Computed values

formula  space group  case  theory  calculated direct band gap [eV]
CdSiCS  P3m1  -1.5% uniaxial strain along [0001], other dimensions held  DFT (PBE)  0.974
W3MoS2Se6  P3m1  -3% uniaxial strain along [1-100], other dimensions held  HSE06@PBE  1.890